Relaxed structures from a DFT study of the gas-phase ligand exchange HfF4 + SiH2I2 → HfF3I + SiH2FI

They can include metastable forms and fragments. Learned potentials proposed many of the starting structures.

The products' complex (4 F, 2 H, 1 Hf, 2 I and 1 Si atoms, singlet), relaxed in ωB97X-D3(BJ):
10
pbc="F F F"
Hf 0.857 1.269 0.939
F 0.094 2.822 0.148
F 2.038 0.236 -0.157
F -0.554 0.315 -0.741
F 2.084 2.046 2.155
I -2.974 -1.889 -0.847
Si -0.696 -1.266 -1.175
H -0.337 -1.302 -2.601
H 0.202 -2.031 -0.299
I -0.714 -0.2 2.578
